DFT results

## HfO2 (Pca21), N on O's site, charge +2, spin 1/2, on the O site with 3 Hf at a mean 2.10 Å, about C1 symmetry, nucleus: O with 1 N at 1.39 Å and 3 Hf at 2.21 to 2.42 Å, 1.39 Å from the atom with the most spin
HSE06 results
remark: the electron may be partly the host's own
isotropic ¹⁷O hyperfine constant A_iso: -12.5 MHz
¹⁷O dipolar hyperfine coupling T (A∥ = a_iso + 2T): -24.4 MHz
¹⁷O quadrupole coupling constant: -11.3 MHz
η_EFG: 0.44
spin density integrated over the atom's Voronoi cell: 0.131 electrons
integrated s spin density inside the atomic PAW sphere: 0.002 electrons

## α-quartz silicon(IV) oxide, Sn substituting for Si, charge -1, spin 1/2, about C1 symmetry, nucleus: O with 1 Si at 1.59 Å and 1 Sn at 2.03 Å, 2.03 Å from the atom with the most spin
PBEsol on HSE06 geometries results
remark: a lower, rearranged state exists
isotropic ¹⁷O hyperfine constant A_iso: -114 MHz
¹⁷O dipolar hyperfine coupling T (A∥ = a_iso + 2T): -27.7 MHz
¹⁷O quadrupole coupling constant: 3.47 MHz
spin density integrated over the atom's Voronoi cell: 0.180 electrons